Computed values

## As4P3I3 [Cm], 2D slab, 1 monolayer
PBE+D3(BJ) results
energy of formation: 0.0 eV per atom

## Sn2GeSi5 [R3m]
MACE-MPA-0 (machine-learned potential) results
energy of formation: 0.1 eV per atom

## PtPdCo2Si4 [Pm]
PBE results
energy of formation: -0.6 eV per atom

## rhombohedral CsGeBr3 [R3m]
SCAN results
remark: doubtful: it includes the strain energy of another functional's geometry
energy of formation: -1.4 eV per atom